Computed values

compound  symmetry  system  theory  remark  bulk resistivity at room temperature [micro-ohm cm]  lab value
Y-Ru-Al-Sn compound Y3RuAl3Sn2  P-62m, No. 189  -  r²SCAN  doubtful  102  -
Ir-Au compound Ir2Au  I4/mmm, No. 139  in the Ir2Pt lattice  r²SCAN  -  12  -
ScPdAu4  C2/m  -  r²SCAN  -  17  -
BaPd2Si  R-3m  on the lattice of BaPd2Ga  GGA-PBEsol  -  19  -
Ta5MoCN5  P3m1, No. 156  -  r²SCAN  -  54  -
zirconium platinum germanide ZrPtGe2  P4/nmm, No. 129  in the ZrCoGe2 lattice  r²SCAN  -  23  -
Ru-Pd compound RuPd  P-3m1, No. 164  -  GGA-PBEsol  -  11  -
Y3Au2Ag  P4/mmm  -  GGA-PBEsol  -  26  -
Mo-Ir compound Mo2Ir  I4/mmm, No. 139  -  GGA-PBEsol  -  11  -
hafnium tantalum aluminum carbide HfTaAlC  P-6m2, No. 187  -  GGA-PBEsol  -  26  -
W-Ir-Co compound W2IrCo  Pmmm, No. 47  -  r²SCAN  -  10  -
platinum germanide PtGe2  Pnnm, No. 58  -  r²SCAN  -  28  resistivity 28.2 μΩ cm